crystal & space group & case & functional & remark & result \\
\hline
the reaction MoO2I2* → MoOI2* + O* on Mo(110) precovered with 10.7 H per nm² & - & 1.12 nm² cell & harmonic transition-state theory on optB88-vdW//rev-vdW-DF2 & the same calculation in rev-vdW-DF2 missed its lab check on clean surfaces' barriers; may be too fast, as any rise to the separated fragments isn't counted & log10(s$_{r}$) at 300 °C, with s$_{r}$ the reactive sticking coefficient without blocking by the layer 0.0 \\
second transition state in the aqueous cleavage of the Si-C bond of SiF3-CH2Si(OH)3 (a cluster model of SiC or SiCO) by HF & - & 3 further explicit waters, etchant at 1 mol/L, associative path; at this point: Si-O forms, Si-C breaks and H transfer & ωB97M-V/SMD//B3LYP-D4 & - & Wiberg bond index of the Si–C bond to the leaving group 0.50; intrinsic atomic orbital (IAO) charge on the Si center 2.03 e; IAO-derived partial atomic charge on the C being displaced -1.16 e \\
Mo3Al & Pm-3n & V migration by the vacancy mechanism, on Mo's site, paired with a vacancy of Mo & PBEsol on r²SCAN geometries & not checked against measurements & solute–vacancy binding energy (positive = attractive) -0.03 eV \\
β-Si$_{3}$N$_{4}$ (0001) covered by 6.0 F and 6.0 NH per square nanometre & - & Br atom (bonded to Hf; one of 4 alike) of intact adsorbed HfBr4, adsorption density 0.67 nm⁻² & HSE06 ΔSCF on r²SCAN+rVV10 geometries & its lab check passed, but had no case like this & Br 3d5/2 binding energy (referenced to the vacuum level of the adsorbate-free surface, calibrated to one measured line) 74.88 eV \\
H_i in a-In-Hf-Zn-O (In:Hf:Zn = 3:1:2) & - & - & hybrid DFT (HSE06) & a learned potential made the glass; not checked against measurements; the RPA puts such levels lower in energy; some of its traps are shallow in r2SCAN, and may ionise in a larger cell & spread (σ) between samples of the ε(+1/-1) level, each charge at its own most stable site 0.20 eV \\
gaseous Cr(CO)4(OH2) & - & name: aquatetracarbonylchromium & G0W0@ωB97X-D3(BJ)//ωB97X-D3(BJ) & not checked against measurements & BE of occupied level 7 (levels counted from the highest, degeneracies grouped) 14.9 eV; BE of occupied level 8 (levels counted from the highest, degeneracies grouped) 15.4 eV; BE of occupied level 9 (levels counted from the highest, degeneracies grouped) 15.6 eV; BE of occupied level 10 (levels counted from the highest, degeneracies grouped) 15.8 eV; BE of occupied level 11 (levels counted from the highest, degeneracies grouped) 17.6 eV; BE of occupied level 12 (levels counted from the highest, degeneracies grouped) 17.8 eV \\
freestanding (101)-oriented ZrO$_{2}$ thin film 8 cation layers thick, cut from the ferroelectric orthorhombic Pca2_1 phase & - & polar axis: c, surface substitution: O by NH, 3 per face, cell area: 37 Å² & r²SCAN+rVV10 & not checked against measurements; it may have no barrier to the lower form; only metastable & relative polar displacement (film center/bulk, along P$_{bulk}$) 40 %; in-plane polar displacement of cations relative to anions at the film centre (magnitude) 0.121 Å; cation off-centering with respect to the anion sublattice in the middle of the film, toward the positive face 0.049 Å \\
amorphous Al$_{2}$O$_{3}$ bearing 7.2 fluorine atoms per square nanometer & - & surface Al atom (bonded to 3 O and F, and to F of the adsorbate; 3.2 Å below the adsorbate-free surface's top heavy atom) beside reacted F2 (split into 2 × F (on Al)), adsorption density 0.90 nm⁻² & PBEsol ΔSCF on r²SCAN+rVV10 geometries & its lab check passed, but had no case like this; one small patch, and a learned potential made the glass; the surface is metastable, as it has a lower form; other products may be lower & Al 2p3/2 core-level shift with respect to the substrate line 0.81 eV \\